First-principles data

SevenNet-0 (machine-learned potential) gives Zr2Ga3 in Cmcm a formation energy per atom of -0.5 eV atom⁻¹.
PET-MAD-S 1.6 (machine-learned potential) gives Sc2GeCl2 in R-3m (remark: doubtful: it includes the strain energy of another functional's geometry) a formation energy per atom of -1.8 eV atom⁻¹.
PBEsol predicts that ZrBi in P213 has a formation energy per atom of -0.5 eV atom⁻¹.
MACE-MPA-0 (machine-learned potential) gives Ni4Ru5Cu in P4/mmm a formation energy per atom of 0.2 eV atom⁻¹.
HSE06 predicts that Fe7Ge in I4/mmm (remark: doubtful: it includes the strain energy of another functional's geometry) has a formation energy per atom of 0.0 eV atom⁻¹.
r2SCAN gives WTa5Al2 in P-4m2 a formation energy per atom of -0.1 eV atom⁻¹.
HSE06 gives ZnSnCl6 in P3 a formation energy per atom of -1.0 eV atom⁻¹.
PBEsol gives Na3PTe4 in Pmn21 a formation energy per atom of -0.4 eV atom⁻¹.
r2SCAN+rVV10 gives Co2RuAl4 in R3m a formation energy per atom of -0.1 eV atom⁻¹.
PBEsol gives IrSn2 in I4/mcm a formation energy per atom of -0.3 eV atom⁻¹.
N12 predicts that copper(I) aluminate (CuAlO2) in I-42d has a formation energy per atom of -1.9 eV atom⁻¹.
SevenNet-0 (machine-learned potential) predicts that WSn2 in Fddd has a formation energy per atom of 0.2 eV atom⁻¹.
r2SCAN gives FeCo7 in Cmmm a formation energy per atom of 0.0 eV atom⁻¹.
PBEsol gives Mg2Zn2SSe3 in R3m a formation energy per atom of -0.9 eV atom⁻¹.
PET-MAD-S 1.6 (machine-learned potential) predicts that Cs2NbCl4I2 in I4/mmm has a formation energy per atom of -1.7 eV atom⁻¹.
r2SCAN predicts that ZrSi5CGe5 in P3m1 has a formation energy per atom of 0.3 eV atom⁻¹.
HSE06 predicts that CuAu3Ag2In4Sn2 in Amm2 (remark: doubtful: it includes the strain energy of another functional's geometry) has a formation energy per atom of -0.1 eV atom⁻¹.
HSE06 gives SrCoCuZn in R3m a formation energy per atom of -0.1 eV atom⁻¹.
r2SCAN predicts that Rh3GaGe2 in P6/mmm (remark: doubtful: it includes the strain energy of another functional's geometry) has a formation energy per atom of -0.5 eV atom⁻¹.
HSE06 gives Rb2TiBr4I2 in C2/m a formation energy per atom of -1.6 eV atom⁻¹.
MS1 predicts that Mg4LaGe3 in P4/mmm has a formation energy per atom of -0.4 eV atom⁻¹.
r2SCAN+SOC predicts that Nb3C2 in P4/mbm has a formation energy per atom of -0.3 eV atom⁻¹.
PBEsol predicts that Pd6Ga in R-3 has a formation energy per atom of -0.2 eV atom⁻¹.
HSE06 predicts that ordered Zr0.8Ti0.2Mg in P4/mmm (remark: doubtful: it includes the strain energy of another functional's geometry) has a formation energy per atom of 0.1 eV atom⁻¹.